Calculated properties

Formula & Space group & Theory & Result \\
\hline
Ba1 Ga5 Pt2 & Immm, orthorhombic & r²SCAN & bulk modulus 72 GPa \\
B5 Ca3 Cl1 H2 Na2 O18 S2 & C2/c, monoclinic & r²SCAN & electrons per atom (filled shells, H 1s) 0.4; band centre from the valence band top (filled shells, H 1s) -5.80 eV; electrons per atom (filled shells, B 2p) 1.1; band centre from the valence band top (filled shells, B 2p) -5.04 eV; electrons per atom (filled shells, S 3p) 1.2; band centre from the valence band top (filled shells, S 3p) -6.28 eV \\
PuRuF6 & P-1 & HSE & theoretical least direct gap 2.35 eV \\
La4 Si5 Zn3 & P-6m2, hexagonal & r²SCAN & formation energy -0.74 eV/atom \\
Ag1 Au3 Ca2 Ga4 & P-4m2, tetragonal & r²SCAN & colour CIELAB (L*) 88; colour CIELAB (a*) -4; colour CIELAB (b*) 6; colour CIELAB (C*) 7 \\
Mg3In2Al & Cmmm & r²SCAN & field gradient Vzz (In) -3.81 ×10²¹ V/m²; field gradient's asymmetry (In) 0.26; quadrupole coupling size (In) 71.1 MHz; highest NQR line (In) 11.8 MHz; field gradient Vzz (Al) -0.67 ×10²¹ V/m²; field gradient's asymmetry (Al) 0.21 \\
C13H10CdFNO5 & P-1, triclinic & r²SCAN+rVV10 & theoretical least direct gap 3.51 eV \\
Li2 Sn5 & P4/mbm, tetragonal & r²SCAN & width of hyperbolic range 0.00 eV; mean interband ε2 from 800 to 2500 nm 60 \\
La1 Pt1 Si2 & Cmcm, orthorhombic & r²SCAN & nearest neighbours (Pt–Si) 2.44 Å; nearest neighbours (La–Si) 3.23 Å \\
Ag2Au5Zn3 & C2/c & r²SCAN & nearest neighbours (Au–Zn) 2.54 Å; nearest neighbours (Ag–Ag) 2.86 Å \\
Br1 I2 Li2 Na1 & Cmc21, orthorhombic & r²SCAN+rVV10 & hole mass (along c) 1.2 m_e; hole mass (along b) 3.8 m_e \\
Cs2 F4 Pd1 & P4/mmm, tetragonal & HSE & theoretical band gap 4.08 eV \\